According to r2SCANh, MgCu4O5 (C2/c, no. 15) has a calculated band gap of 2.47 eV.
According to r2SCAN, NbC6 (R-3m, no. 166) has a K0 of 256 GPa.
At the r2SCAN level, MnTi3C4 (Cmmm, no. 65) shows a largest atom-resolved magnetic moment of 2.38 μB, a magnetisation μ0M of 0.00 T, an unsigned degree of spin polarisation at EF of 0.00 % and a FM stabilisation energy against the most favourable competing order of -26 meV per magnetic atom.
According to r2SCAN+rVV10, Bi2AgTe4 (R-3m, no. 166) has an E_form of -0.17 eV atom⁻¹.